## tetragonal LaPrLi₂In₁₀ (space group I4/mmm, tetragonal)
optPBE-vdW results
remark: doubtful: it includes the strain energy of another functional's geometry
formation energy referenced to the P4/mmm phases of LaLiIn₅ and PrLiIn₅: -0.712 meV per atom